Computed values

With GFN1-xTB (tight binding), we obtain for rhombohedral In5Ga2P4As3 (R3m) (remark: without LO-TO splitting) a highest zone-center phonon of 365 cm-1.

With GFN1-xTB (tight binding), we obtain for orthorhombic Al4PAs2Sb (Pmm2) (on the lattice of Ga4PAs2Sb) (remark: without LO-TO splitting) a highest zone-center phonon of 342 cm-1.